Within rev-vdW-DF2//r2SCAN+rVV10, Ru(EtCp)2 adsorbed on bare monoclinic HfO2(-111) (adsorbed without dissociation, 0.76/nm²) (remark: not checked against measurements) is found to have a binding energy to the surface (negative if bound) of -0.95 eV.
Within RPBE-D3//r2SCAN+rVV10, CF$_{4}$(ads) on a-SiO$_{2}$, Si-CH$_{3}$ site density 4.1 /nm² (adsorbed without dissociation, 0.69/nm²) (remark: not checked against measurements; one small patch, and a learned potential made the glass) is found to have a binding energy to the surface (negative if bound) of -0.22 eV.